Calculated properties

DD-RSH-CAM predicts that an iron interstitial (Fe$_\text{i}$) in sphalerite (ZnS) (remark: a lower state may be missing; this method missed its lab check on levels) has a zero phonon line (hole capture at charge +1) of 2.63 eV, a relaxation energy (hole capture at charge +1) of 0.49 eV, a mean phonon energy (hole capture at charge +1) of 34 meV, a lower bound on the Huang Rhys factor (hole capture at charge +1) of 14.4, a classical barrier to nonradiative capture (hole capture at charge +1) of 2.32 eV and an emission peak if radiative (hole capture at charge +1) of 2.14 eV.
DFT-r2SCAN gives a Ga atom (bonded to 4 O; 3.72 Å from the defect) at an O vacancy (charge +2; the missing O was bonded to 1 In, 1 Ga and 2 Zn; nearest metals Ga at 1.9 Å, Zn at 2.3 Å, Zn at 2.3 Å, In at 2.8 Å and Zn at 3.4 Å) in amorphous indium gallium zinc oxide with an atomic ratio of In:Ga:Zn = 1:3:2 (remark: not checked against measurements; a learned potential made the glass; without the cell's charged background, about 0.2 eV higher per unit of positive charge; with the core hole its sign may differ) an initial-state Ga 1s binding-energy shift (relative to its element's mean in the defect-free film) of 0.18 eV and an initial-state Ga 1s binding-energy shift (relative to the same atom without the defect) of -0.17 eV.
DFT-r2SCAN predicts that the carbon-chlorine pair (CAl–ClO) in alpha-Al$_{2}$O$_{3}$ (space group R$\bar{3}$c) (charge +1, C1 symmetry, local vibrational mode: the 3rd highest of 3) (remark: its lab check passed, but had no case like this; may lie within the host's longitudinal optical band) has an isotope shift of the harmonic wavenumber (¹³C in place of ¹²C at the defect's C) of -10.5 cm-1.
rev-vdW-DF2 gives gaseous InC9H22NO2, the monomer of In2(C7H16NO2)2(Me)4 (C7H16NO2 has SMILES COCCNCC(C)(C)[O-]) (from the crystal with space group P-1, 2 formula units per primitive cell, hypothetical packing copied from the Al analogue) a dipole moment of 4.87 D.